Li2TeCl6 in P-31m, sheet, 1 layer; r2SCAN+D3(BJ)-ATM; ionisation energy 7.59 eV
TbTaO4 in C2/c; MGGAC; magnetization M 1.00 μ_B/atom
CoTa2 in #140, Al_Co, sublattice concentration 1/8; DFT (PBEsol); substitution energy E_sub 0.87 eV
ScKSeS in #12; r2SCAN meta-GGA (remark: doubtful); average electron effective mass 0.73 m₀
BiCd2Tl6Sb in #6; SevenNet-0 (machine-learned potential) (remark: doubtful: it relaxed to a cell whose proportions differ from the given one's by over 8%); polycrystalline shear modulus in the Voigt-Reuss-Hill approximation 2.72 GPa; E_VRH 7.88 GPa; ω_max(Γ) of the simulation cell 73.32 1/cm; isotropic Poisson ratio (VRH) 0.448; vL (polycrystal) 1.716 km/s; polycrystalline transverse sound velocity 0.529 km/s
MnTl2NaCl6 in #87; DFT-LDA; theoretical largest gap near EF 0.327 eV; theoretical occupied-unoccupied gap 0.278 eV
HfSc6MgN8 in #12, Va_Sc⁰ (site 1 of 3), supercell size: 48 atoms, reference: pure elements; optB88-vdW (remark: doubtful: it includes the strain energy of another functional's geometry); formation energy E_f 9.22 eV
HgCd2S2Te in #44, S_Te⁰, supercell size: 30 atoms, reference: pure elements; mBEEF (remark: doubtful: it includes the strain energy of another functional's geometry); formation energy E_f -0.21 eV
Al2Zr8C3N3 in #164; DFT-LDA; density of electronic states g(E) within roughly 0.4 eV on either side of the Fermi level 0.286 states/eV per atom
Pb3SnS4 in P21/m, (010) surface, 4.1 Å film; SCAN+rVV10; EA 3.22 eV
W3PN2 in #155; WC (remark: doubtful: it includes the strain energy of another functional's geometry); formation energy referenced to the P-6m2 phases of WN and WP 263.1 meV per atom
Al3Nb2Hf4C3 in #15; r2SCAN meta-GGA; unit-cell parameter a 9.628 angstrom; cell length b 5.562 angstrom; cell length c 14.50 angstrom
CoPt3Ni3, (010) film, about 7 Å thick (on the ordered crystal's own axes), with Ru for the outermost Pt; BLYP; density of electronic states g(E) within roughly 0.2 eV on either side of the Fermi level 1.434 states/eV per atom; spin polarisation near the Fermi level -52.15 %; maximum local spin moment 1.929 μB
RuCo4Ni in Amm2, (110) surface, 5.3 Å film; HSE06 hybrid DFT; theoretical band gap 0.00 eV
Sc2Ga4AlInO12 in C2; r2SCAN meta-GGA; average electron effective mass 0.36 m₀
Ti2ZrN3 in #164; PBEsol+DMFT; largest persistent d-electron local moment in the paramagnet 0.085 μB; maximum equal-time d-shell moment 1.415 μB